Simulation summary

La2AlRhO6 (#26), (100) face | r2SCAN | surface energy γ: 1.61 J/m2
Sc3Mg6ReAu8Sn9 (#44) | r2SCAN | net magnetization: 0.00 μ_B/atom